DFT results

InGaZnO₄ in a low-density amorphous state at 5.53 g/cm³, O atom (bonded to 1 In and 2 Ga; to 1 In, 2 Ga and 1 Zn without the defect; 3.93 Å from the defect) at interstitial H (charge -1; as H on metal; nearest metals Ga at 1.7 Å, Zn at 1.8 Å, Zn at 2.1 Å, Zn at 3.3 Å and Ga at 3.7 Å)
functional: DFT (r2SCAN)
remark: such values missed their lab check; a learned potential made the glass; usually not the lowest form at this charge; includes a lasting rearrangement of the glass
nuclear quadrupole coupling constant C_Q of ¹⁷O: 3.64 MHz
quadrupole asymmetry parameter η: 0.28

amorphous In-Ga oxide (In:Ga = 1:1), O atom (bonded to 2 In and 1 Ga; 3.43 Å from the defect) at an O vacancy (charge +2; the missing O was bonded to 4 In; nearest metals In at 2.1 Å, In at 2.2 Å, In at 2.5 Å, In at 2.7 Å and Ga at 3.7 Å)
functional: HSE06 on r2SCAN geometries
remark: such values missed their lab check; a learned potential made the glass
nuclear quadrupole coupling constant C_Q of ¹⁷O: 5.05 MHz